Simulation summary

H3PO4 attack on a Si(OH)3-N(CH3)SiH3 cluster representing SiCN with Si–N bond rupture in aqueous medium, associative pathway, 3 additional explicit waters, etchant concentration 1 mol/L
functional: B3LYP-D4/C-PCM
remark: this method missed its lab check; ωB97M-V's Si-N barriers are far below those from measured etch rates
Gibbs energy rise at 25 °C (between the two points that set ωB97M-V's barrier): 30.0 kJ/mol